Computed values

Compound, Theory, Remark, Smallest Ge-Ge interatomic spacing [Å]
Σ = 3 (55-7)/(-1-13) asymmetrical tilt boundary about [1-10] in germanium with the diamond cubic structure, r2SCAN meta-GGA, a lower structure may exist; may depend on the cell's size, 2.40